Calculated properties

bare Mo(110), reaction Ru(tmm)(CO)3 → C7H5O3Ru* + H* (by C-H scission; Ru(tmm)(CO)3 = tricarbonyl(trimethylenemethane)ruthenium) at a full inhibitor layer of 3-hexyne (bound by hexyne → C6H9* + ½ H2; 3.3 per nm²), less one molecule per cell,, 1.54 nm² cell; optB88-vdW//r2SCAN+rVV10 (remark: not checked against measurements; an unconfirmed saddle); transition-state energy referenced to the reactants at infinite separation: -0.08 eV; surface reaction barrier starting from the adsorbed state: 1.15 eV; change in transition-state energy due to the inhibitor (inhibited − uninhibited, most favorable site on each): 4.20 eV
α-gallium nitride, Cu_Ga, charge 0, spin 1, about Cs symmetry, nucleus: Cu with 4 N at 1.96 to 1.99 Å, part of the defect and with the most spin; DD-PBE0 on HSE06 geometries (remark: transition-metal guests' couplings missed their lab check; the orbital term is left out, and may be large); ⁶³Cu anisotropic HFCC T with A∥ = A_iso + 2T: 44.0 MHz
diamond cubic Si [Fd-3m], S on Si's site next to Sn on Si's site, net spin 1 μB at charge +1 and 0 μB at charge 0; HSE06 hybrid DFT (remark: such values missed their lab check); emission linewidth at 0 K for electron capture by the +1 charge state: 0.05 eV; emission bandwidth at 0 K for hole capture by a center of charge 0: 0.06 eV
a-C:H with a hydrogen content of 36 at.% (simulation cell C96H54), one CH4 molecule; transition-state theory on r2SCAN on r2SCAN+rVV10 geometries (remark: not checked against measurements; the glass is a bond-switching model; uncertain by an order of magnitude or more; a real film may be far more permeable; in some cells a lower path may be missing); log10 of the permeation coefficient in mol/(m·s·Pa) (low-pressure limit, 25 °C, median of 5 cells): -63.8; log10 of the permeation coefficient in mol/(m·s·Pa) (low-pressure limit, 200 °C, median of 5 cells): -45.9; log10 of the permeation coefficient in mol/(m·s·Pa) (low-pressure limit, 400 °C, median of 5 cells): -36.7